{"compound": "HfZrTi6N8 (hafnium zirconium titanium nitride)", "space_group": "P2/m, #10", "method": "GFN1-xTB (tight binding)", "bulk modulus [GPa]": 229}